Calculated properties

Within DFT (r2SCAN), LiBa2AuAs2 [P-6m2] is found to have an average volume per atom of 27.6 Å³/atom.
Within rev-vdW-DF2, SbAs [Pmma] (Pmma site ordering, fraction of unlike pairs = 67%) is found to have a ΔE relative to the Imm2 configuration of 46.85 meV/atom.
TaMoCr2C2 [Pm] was studied in DFT (PBEsol), where its E_form equals -0.25 eV per atom.
Within HSE06+D3, C2H8IN [C2/m] is found to have a calculated band gap Eg of 5.55 eV.
Within DFT (PBEsol), Ta3Mo4 [R3m] is found to have a density of states N(E) averaged over approximately EF ± 0.2 eV of 0.514 states/eV per atom.
Within DFT (r2SCAN), Ag3In4 [R-3m] (remark: doubtful: it includes the strain energy of another functional's geometry) is found to have an E_form of 0.03 eV per atom.
Within hybrid DFT (HSE06), TaNiGe [Imm2] (remark: doubtful: it includes the strain energy of another functional's geometry) is found to have a structural energy difference relative to the Pnma form of 83.71 meV/atom.
Pt8Li [I4/mmm] was studied in DFT (r2SCAN), where its bulk elastic modulus equals 242 GPa.
Within DFT (PBEsol), NbNi2Al8 [Immm] (remark: doubtful: the average over energy may be far from the value at the Fermi level itself, and can even change the other way) is found to have a density of states N(E) averaged over approximately EF ± 0.4 eV of 0.321 states/eV per atom.
MgPtPd2 [P4/mmm] was studied in hybrid DFT (HSE06), where its calculated band gap Eg equals 0.00 eV.
alpha-SnSe [Pnma] (applied [100]–[001] shear of +4.5%) was studied in hybrid DFT (HSE06), where its calculated minimum direct band gap equals 1.401 eV. Experimentally, unstrained SnSe (Pnma) has a smallest direct gap of 1.3 eV (bulk).
CsErS2 [R-3m] was studied in PET-OMat-S (machine-learned potential), where its average volume per atom equals 28.9 Å³/atom.